Computed values

InGaZnO4 quenched into the amorphous state at 270 K ps⁻¹, O atom (neighbours Ga at 1.83 Å (which has 4 O), Ga at 1.87 Å (4 O), In at 2.16 Å (5 O); 2.41 Å from the defect) at an O vacancy (charge +2; the missing O was bonded to 3 In and 1 Ga; nearest metals In at 2.2 Å, In at 2.3 Å, Ga at 2.3 Å, In at 2.7 Å and In at 3.4 Å) by HSE06 ΔSCF on r²SCAN geometries (remark: not checked against measurements; a learned potential made the glass; the structure isn't a minimum in HSE06; without the cell's charged background, about 0.2 eV higher per unit of positive charge) => O 1s core-level shift (CLS) from the mean O binding energy in the pristine film 1.44 eV